Formula; Symmetry; System; Functional; Result
Y3InC; Pm-3m; -1.2% biaxial strain in the (110) plane; GGA-PBEsol; cell volume per atom 22.6 Å³ per atom
trigonal InGa3S4; No. 156; constrained to the InGa3Se4 lattice; PBEsol+D3(BJ); direction-averaged hole mass m_h (harmonic mean) 0.530 m0
rhombohedral LiFeHf2O6; No. 146; -; PET-OMat-S (machine-learned potential); "shear modulus (VRH average) 66.90 GPa; Young's modulus (Voigt–Reuss–Hill average) 172.3 GPa; second-order elastic constant C11 256.3 GPa; second-order elastic constant C12 113.0 GPa; second-order elastic constant C13 70.85 GPa; second-order elastic constant C33 211.8 GPa"
MgZrO3; P4mm; -; PBE+D3(BJ); calculated VBM–CBM gap 2.41 eV